Task: estimate the PBEsol ΔSCF on r²SCAN geometries result for the C_As–O_As pair in aluminium arsenide (charge 0, atom: Al with 1 C at 1.94 Å and 2 As at 2.45 Å, 1.9 Å from the defect) (remark: such values missed their lab check, which had only other elements; one k-point can split like atoms by about 0.3 eV).
Answer: Al 2p binding energy shift with respect to the pristine bulk 0.48 eV